{"compound": "bare (010) surface of β-Ga2O3", "system": "band of the antisymmetric C-H stretch of CH3 bonded to Si (4 modes per cell) at the reacting site after the step SiMe3(NMe2) → SiMe3* + NMe2*, cell area 1.4 nm²", "method": "PBEsol", "remark": "not checked against measurements; the product may have lower forms", "infrared intensity (per cell, field normal to the surface) [km/mol]": 14}
{"compound": "palladium monosilicide (PdSi)", "space_group": "Pnma, #62", "system": "freestanding 0.52-nm-thick (010)-oriented thin film, number of atomic layers: 3, T: 300 K, transport axis: [100]", "method": "PBEsol on rescaled r2SCAN geometries", "remark": "not checked against measurements", "ballistic conductance per width [G₀/nm]": 2.41, "ballistic conductance per cross-sectional area [×10¹⁵ S/m²]": 0.363, "ratio to the bulk's ballistic conductance per area": 0.601, "ratio to the bulk's conductivity (at the same constant relaxation time)": 0.277}